At the a mean-field microkinetic model on r²SCAN+rVV10//rev-vdW-DF2 (worse than guessing on published processes) level, thermal ALD of Ru on Ru(0001) from Ru(CH2CHCHCH2)(PhEt), then O3 (doses: 10 Pa for 2 s then 100 Pa for 10 s, with 5 s purges, PhEt: ethylbenzene) (remark: this model missed its lab check; the precursor already loosens a ligand as it lands; the model has no sink for the precursor's carbon, so any that stays limits growth; self-limited growth) shows a net per-cycle Ru growth at 400 °C of 2.5 atoms/nm². At the a mean-field microkinetic model on optB88-vdW//rev-vdW-DF2 (worse than guessing on published processes) level, thermal ALD of RuSi on Ru/Si-terminated CsCl-type RuSi(110) from Ru(tmm)(CO)3, then SiH4 (doses: 10 Pa for 2 s then 100 Pa for 10 s, with 5 s purges, tmm: trimethylenemethane) (remark: this model missed its lab check; the model has no sink for the precursor's carbon, so any that stays limits growth; no growth of RuSi; that may be false, as this functional puts deposition too far uphill) shows a net per-cycle Ru growth at 100 °C of 0.00 atoms/nm², a net per-cycle Si growth at 100 °C of 0.00 atoms/nm², a net per-cycle Ru growth at 200 °C of 0.00 atoms/nm² and a net per-cycle Si growth at 200 °C of 0.00 atoms/nm².